First-principles data

Compound  Symmetry  System  Method  Remark  Result
O3SnTl2  Pnma  -  G0W0 with the Wannier-Mott model (from r2SCAN)  with the binding by the Wannier-Mott model  lowest direct exciton energy (G0W0+BSE) 2.53 eV
B2LuMn3  P6/mmm  (21-31) facet  r²SCAN  -  surface energy γ 2.3 J m-2